DFT results

When C$_{8}$H$_{15}$NO$_{6}$ (P2$_{1}$) is calculated with r²SCAN+rVV10, the electron effective mass is 13.00 m_e.
When FeCaOS (P6$_{3}$mc) is calculated with r2SCAN, the electron effective mass is 1.20 m_e.
We ran r²SCAN+rVV10 on C10H14N2O6S2 (P21/c) and found that its electron effective mass is 4.00 m_e.
When LaTlBr$_{4}$ (C2/c) is calculated with r²SCAN+rVV10, the electron effective mass is 20.00 m_e.
We ran r2SCAN on BaPbF6 (R-3) and found that its electron effective mass is 0.85 m_e.
We ran r2SCAN on cubic perovskite barium tin oxide and found that its electron effective mass is 0.20 m_e. In the lab, BaSnO3 (Pm-3m) shows an electron mass of 0.4 m_e (film, 298 K, from thermopower versus carrier density, La-doped, thermopower modulation).
We ran r²SCAN+U on double perovskite Ti$_{2}$MnCaO$_{6}$ (P4$_{2}$mc) and found that its electron effective mass is 1.00 m_e.
When alpha-scandium oxide hydroxide (Pnma) is calculated with r2SCAN, the electron effective mass is 2.50 m_e.
When Rb$_{2}$SiBr$_{6}$ (Fm-3m) is calculated with r²SCAN+rVV10, the electron effective mass is 0.41 m_e.
When zincblende magnesium selenide is calculated with r²SCAN+rVV10, the electron effective mass is 0.22 m_e.
We ran r²SCAN+rVV10 on BiCdBaF (P4/nmm) and found that its electron effective mass is 0.20 m_e.
We ran r2SCAN on Sr2Ti6O11N2 (Cm) and found that its electron effective mass is 3.90 m_e.
When CuO$_{5}$Se (P2$_{1}$2$_{1}$2$_{1}$) is calculated with r2SCAN, the electron effective mass is 7.50 m_e.
When FeSrK$_{2}$O$_{4}$ (I-4) is calculated with r²SCAN+U, the electron effective mass is 27.00 m_e.
When BaPr₂PdO₅ (P4/mbm) is calculated with r2SCAN, the electron effective mass is 3.30 m_e.
When bismuth sulfide chloride (Pnma) is calculated with r²SCAN+rVV10, the electron effective mass is 0.60 m_e.
When Li2Cu2US4 (C2/m) is calculated with r2SCAN, the electron effective mass is 8.60 m_e.
We ran r2SCAN on Bi$_{2}$Pd$_{4}$Zr$_{3}$Sb$_{2}$ (I-42m) and found that its electron effective mass is 0.72 m_e.
When MgBaSi (Pnma) is calculated with r2SCAN, the electron effective mass is 0.61 m_e.
We ran r2SCAN on La3CuAl2O9 (P-3m1) and found that its electron effective mass is 2.20 m_e.
When Na$_{5}$CmO$_{4}$ (Immm) is calculated with r2SCAN, the electron effective mass is 0.39 m_e.
We ran r2SCAN on K$_{4}$OF$_{2}$ (Pbam) and found that its electron effective mass is 0.53 m_e.
We ran r²SCAN+U on TiAl$_{2}$Ac$_{3}$O$_{9}$ (C2/m) and found that its electron effective mass is 1.90 m_e.
We ran r²SCAN+U on PuCe$_{2}$O$_{4}$Se (P4/mmm) and found that its electron effective mass is 15.00 m_e.
When Ca2Cd2As3 (C2/m) is calculated with r2SCAN, the electron effective mass is 0.22 m_e.
When Rb4V6O12(TeO6)(TeO3)2 (R-3c) is calculated with r2SCAN, the electron effective mass is 34.00 m_e.
When SnRb$_{2}$Cl$_{4}$F$_{2}$ (C2/m) is calculated with r²SCAN+rVV10, the electron effective mass is 0.90 m_e.
We ran r²SCAN+rVV10 on S5I2O18 (C2/c) and found that its electron effective mass is 2.20 m_e.
When CeLiI$_{3}$ (P2$_{1}$/m) is calculated with r²SCAN+U, the electron effective mass is 3.60 m_e.
When FeNiGdBaO$_{5}$ (P4mm) is calculated with r²SCAN+U, the electron effective mass is 1.00 m_e.
We ran r²SCAN+U+rVV10 on CrO$_{5}$P (P-1) and found that its electron effective mass is 1.60 m_e.
We ran r2SCAN on Zn$_{2}$AcKH$_{8}$ (P-3) and found that its electron effective mass is 1.40 m_e.